Computed values

With r2SCAN, we obtain for Ta3Si [Pnma] an ε_2^inter(0.5 eV) of 70, an ε_2^inter(0.75 eV) of 52, an ε_2^inter(1 eV) of 47, an ε_2^inter(1.25 eV) of 36, an ε_2^inter(1.5 eV) of 29 and an ε_2^inter(2 eV) of 24. With r2SCAN, we obtain for La15GdO24 [C2] an elastic modulus c44 of 51.8 GPa, an elastic modulus c55 of 34.7 GPa, an elastic modulus c66 of 48.6 GPa, an elastic modulus c15 of 0.1 GPa, an elastic modulus c25 of 0.0 GPa and an elastic modulus c35 of 0.0 GPa. With r²SCAN+rVV10, we obtain for Rb2MgU2S6 [C2/m] an abs(m_spin) on U (SOC) of 1.78 μB and a spin contribution to the total magnetic moment with SOC of 3.77 μB per formula unit. With r2SCAN, we obtain for Sr2Ti2Sb2OF2 [I4/mmm] a principal component of the electric field gradient at the oxygen site of -1.98 ×10²¹ V/m², an asymmetry parameter of the electric field gradient at O of 0.36, a magnitude of the O quadrupole coupling constant of 1.23 MHz, a maximum oxygen nuclear quadrupole resonance (NQR) frequency of 0.359 MHz, a principal component of the electric field gradient at the fluorine site of 0.65 ×10²¹ V/m² and an asymmetry parameter of the electric field gradient at F of 0.13.